mBEEF predicts that Ta2Si (P-3m1) (-1% biaxial strain in the (10-10) plane) has a calculated electronic band gap of 0.00 eV. Experimentally, unstrained Ta2Si (I4/mcm) has a band gap of 0 eV (metallic, no gap).